## TaPd$_{12}$Al$_3$ intermetallic (P4/mmm, No. 123)
r²SCAN results
elastic constant (C11): 244 GPa
elastic constant (C12): 167 GPa
elastic constant (C13): 159 GPa
elastic constant (C33): 236 GPa
elastic constant (C44): 101 GPa
elastic constant (C66): 103 GPa